A Pt–H defect pair (Pt_Si–H_i) in diamond cubic Si in Fd-3m (μ_tot(q = +1) = 0 μB, μ_tot(q = 0) = 1 μB) was studied in HISS (remark: one vibration describes it poorly; such barriers missed their lab check, and real ones can be far lower), where its Marcus barrier height for electron trapping at the defect with charge +1 equals 0.76 eV.

Within HISS, a native Ga interstitial in wurtzite GaN (μ_tot(q = +3) = 0 μB, μ_tot(q = +2) = 1 μB) (remark: such barriers missed their lab check, and real ones can be far lower) is found to have a Marcus barrier height for electron trapping at the defect with charge +3 of 0.18 eV, a classical barrier to hole trapping by the defect in charge state +2, from configuration-coordinate curves of 0.93 eV and a Marcus barrier for hole capture in charge state +2 of 0.59 eV.